First-principles data

When ScHf₃Ir₄ (Pmmm) is calculated with r²SCAN, the calculated band gap with spin-orbit coupling is 0.00 eV.
When Mg2Pd5Bi (I4/mmm) is calculated with r²SCAN, the calculated band gap with spin-orbit coupling is 0.00 eV.
When Ag₃HfBr₂F₆ (C2/m) is calculated with r²SCAN, the calculated band gap with spin-orbit coupling is 0.00 eV.
When RhPtBi₂ (Pm) is calculated with r²SCAN, the calculated band gap with spin-orbit coupling is 0.00 eV.
When SrPd2SnP (P4/nmm) is calculated with r²SCAN, the calculated band gap with spin-orbit coupling is 0.00 eV.
We ran HSE on ordered In₀.₂₅Ga₁.₇₅O₃ (P1̄) and found that its calculated band gap with spin-orbit coupling is 3.94 eV.
When NH₄At₂ (P4₂/nmc) is calculated with r2SCAN+rVV10, the calculated band gap with spin-orbit coupling is 0.00 eV.
We ran HSE on Y₂AuP₂O (C2/m) and found that its calculated band gap with spin-orbit coupling is 0.00 eV.
We ran r²SCAN on Sr₂Au₃ZnGa₄ (P4̄m2) and found that its calculated band gap with spin-orbit coupling is 0.00 eV.
We ran r²SCAN on Pd₂Pt₃Al₂ (C2/m) and found that its calculated band gap with spin-orbit coupling is 0.00 eV.
When Cu₂GeTeSe₂ (Imm2) is calculated with r²SCAN, the calculated band gap with spin-orbit coupling is 0.00 eV.
When BaAu₄As₂ (C2/m) is calculated with HSE, the calculated band gap with spin-orbit coupling is 0.00 eV.